DFT results

Ti₄KN₅ in R3̄m was studied in DFT-r2SCAN, where its Wulff-averaged surface energy equals 0.81 J m⁻², its area fraction of the dominant facet family in the Wulff shape equals 57 %, its Wulff shape flatness equals 2.14, its degree of elongation of the equilibrium particle shape equals 1, its sphericity of the equilibrium crystal shape equals 0.77 and its formation energy of a 5-nanometer particle equals -1.536 eV/atom.

Within DFT-r2SCAN, IrOs₂MnHf₄ in P4/mmm is found to have a B_0 of 218 GPa.

Within DFT-r2SCAN, FeZr₂H₅ in P4/ncc is found to have a net magnetic moment μ of 0.00 Bohr magnetons per atom.

GaTlSiSe₄ in I222 was studied in r²SCAN+rVV10, where its B_0 equals 23 GPa.

Within DFT-r2SCAN, Zr2PO2 in P-3m1 is found to have a volume per atom of 14.2 Å3/atom.

Within r²SCAN+rVV10, pyrite-type CdSe₂ is found to have a ΔH_f of -0.46 eV/atom.

V_{Mo}⁰ in MoLiO₂ in Cmc2₁ was studied in r²SCAN+U, where its vacancy-induced change in total magnetic moment equals 2 μ_B.

Ga₃AgTe₅ in P2₁3 was studied in DFT-HSE06, where its calculated minimum direct band gap equals 1.10 eV.